DFT results

Compound & Space group & Method & Modulus of rigidity (Hill average) [GPa] & Young's modulus (Voigt–Reuss–Hill average) [GPa] & Elastic stiffness constant C$_{11}$ [GPa] & Elastic stiffness constant C$_{12}$ [GPa] & Elastic stiffness constant C$_{13}$ [GPa] \\
\hline
Cd$_{6}$SSe$_{5}$ & P3m1 & GGA-PBEsol & 15.28 & 41.83 & 74.58 & 45.29 & 38.60 \\